compound & symmetry & case & method & remark & result \\
\hline
SiC & P6$_3$mc, #186 & N_i at the 30° Si-core Shockley partial in the basal plane, 4H polytype, Burgers vector 1/3⟨1-100⟩, line along ⟨11-20⟩, glide plane (0001), core structure: glide set, with its core atoms paired along the line, one defect per 12.3 Å of line & HSE06 on r2SCAN geometries & not checked against measurements & equilibrium charge state q at the dislocation core for E$_F$ = E$_{VBM}$ + E$_g$/2 1 e; most stable charge state in the bulk with the Fermi level at mid-gap 0.00 e; +1/-1 charge-state transition energy at the dislocation core, referenced to the bulk valence band edge 1.90 eV; Fermi level above the bulk VBM at which the defect in the bulk changes between charge states +3 and +1 0.67 eV; Fermi level above the bulk VBM at which the defect in the bulk changes between charge states +1 and 0 0.96 eV; Fermi level above the bulk VBM at which the defect in the bulk changes between charge states 0 and -1 1.99 eV \\
excess Ir atom in non-crystalline Ta$_2$O$_5$ & - & E$_F$ at midgap & r2SCAN+rVV10 on r2SCAN geometries & not checked against measurements; a learned potential made the glass & charge state with the lowest formation energy 3 e \\